Q: What does DFT (r2SCAN) give for W$_{Ti}$ in CrN$_{3}$Ti$_{2}$ (P$\bar{3}$m1) (12.5% W-doped)?
A: The density of states within about 0.4 eV of the Fermi level is 0.297 states/eV per atom, the spin polarisation near the Fermi level is -8.15 %, the net spin moment of the cell is 11.02 μB and the largest spin moment on one atom is 2.731 μB.

Q: What does r2SCAN+rVV10 give for Li$_{i}^{0}$ in spinel iron chromite (cell size N$_{atoms}$ = 28)?
A: The density of states within about 0.4 eV of the Fermi level is 0.178 states/eV per atom, the spin polarisation near the Fermi level is 94.10 %, the net spin moment of the cell is 9 μB and the largest spin moment on one atom is 3.150 μB.

Q: What does DFT-PBEsol give for a neutral Ti vacancy in ZrTi2N3 (P-3m1) (24-atom cell)?
A: The density of states within about 0.4 eV of the Fermi level is 0.339 states/eV per atom.

Task: estimate the r2SCAN+rVV10 result for V$_{Ge}^{0}$ (next to 2 Ge, 4 Si, 4 Ti and 2 W) in GeSiTiW (Pmm2) (cell size N$_{atoms}$ = 32).
Answer: density of states within about 0.4 eV of the Fermi level 0.487 states/eV per atom

Q: What does DFT-PBEsol give for Ta3Nb3CN2 (P3)?
A: The density of states within about 0.4 eV of the Fermi level is 0.331 states/eV per atom and the energy of mixing from TaNbN and TaNbC in the P31m structure is -24.07 meV/atom.

Task: estimate the r2SCAN+rVV10 result for Fe$_{3}$Re (P6$_{3}$/mmc).
Answer: density of states within about 0.4 eV of the Fermi level 0.885 states/eV per atom

Q: What does DFT-PBEsol give for a neutral Ge-on-Pd antisite (site 1 of 2) in PdNiGe (Pmn21) (24-atom cell)?
A: The density of states within about 0.4 eV of the Fermi level is 0.434 states/eV per atom.

Q: What does DFT-PBEsol give for Ni$_{5}$Pt$_{3}$Si$_{4}$ (P3m1)?
A: The density of states within about 0.4 eV of the Fermi level is 0.420 states/eV per atom.

Task: estimate the DFT-PBEsol result for a two-dimensional crystal of CIY.
Answer: density of states within about 0.4 eV of the Fermi level 0.249 states/eV per atom

Q: What does DFT-PBEsol give for Ag3PtAu2 (C2)?
A: The density of states within about 0.4 eV of the Fermi level is 0.315 states/eV per atom and the energy of mixing from Ag2Au and Pt2Au in the C2/c structure is -10.35 meV/atom.

Q: What does r2SCAN+rVV10 give for L10 CuNi (remark: doubtful)?
A: The density of states within about 0.4 eV of the Fermi level is 1.052 states/eV per atom.

Task: estimate the PBE+D3 result for hcp magnesium.
Answer: density of states within about 0.4 eV of the Fermi level 0.324 states/eV per atom

Q: What does DFT (LDA) give for B$_{2}$CuIr$_{2}$Pd (Cc)?
A: The density of states within about 0.4 eV of the Fermi level is 0.367 states/eV per atom.

Task: estimate the DFT-PBE result for O$_{N}$ in CNTa$_{2}$ (P3m1) (25% O doping, -3% biaxial strain in the (0001) plane).
Answer: density of states within about 0.4 eV of the Fermi level 0.458 states/eV per atom

Q: What does DFT-PBE give for Fe$_{Ni}$ in NiSiV (F$\bar{4}$3m) (12.5% Fe-doped) (remark: doubtful)?
A: The density of states within about 0.4 eV of the Fermi level is 0.837 states/eV per atom and the spin polarisation near the Fermi level is 58.55 %.

Q: What does DFT (LDA) give for S$_{N}$ in NZr$_{2}$ (P4$_{2}$/mnm) (1 out of 8)?
A: The density of states within about 0.4 eV of the Fermi level is 0.506 states/eV per atom.

Q: What does DFT-PBEsol give for Hf$_{Nb}$ (site 2 of 3) in ordered NbAs$_{0.25}$P$_{0.75}$ (C2) (6.25% Hf-doped)?
A: The density of states within about 0.4 eV of the Fermi level is 0.315 states/eV per atom.

Q: What does DFT (r2SCAN) give for Al$_{Mn}$ in MnNi$_{3}$O$_{4}$ (P2/m) (1 out of 4) (remark: doubtful)?
A: The density of states within about 0.4 eV of the Fermi level is 0.183 states/eV per atom and the spin polarisation near the Fermi level is -17.91 %.

Q: What does DFT-PBEsol give for HfSi$_{4}$W$_{2}$Zr (Pm)?
A: The density of states within about 0.4 eV of the Fermi level is 0.497 states/eV per atom.

Task: estimate the DFT-PBE result for Sr3Ta2NbO9 (P-3m1).
Answer: density of states within about 0.4 eV of the Fermi level 0.226 states/eV per atom

Task: estimate the DFT-PBEsol result for Co$_{i}^{0}$ in CoSi$_{4}$W (P4/mmm) (cell size N$_{atoms}$ = 24).
Answer: density of states within about 0.4 eV of the Fermi level 0.360 states/eV per atom, spin polarisation near the Fermi level -2.34 %, net spin moment of the cell 0.458 μB and largest spin moment on one atom 0.286 μB

Q: What does DFT (r2SCAN) give for ThGeTe (I4/mmm) (remark: doubtful)?
A: The density of states within about 0.4 eV of the Fermi level is 0.209 states/eV per atom.

Task: estimate the DFT-PBE result for a neutral O interstitial in SrZrNi4P4 (C2/m) (30-atom cell).
Answer: density of states within about 0.4 eV of the Fermi level 0.358 states/eV per atom

Task: estimate the optB88-vdW result for Sc$_{Mo}$ in Mo$_{2}$NbS$_{8}$W (P$\bar{6}$m2) (1 out of 8) (remark: doubtful).
Answer: density of states within about 0.4 eV of the Fermi level 0.325 states/eV per atom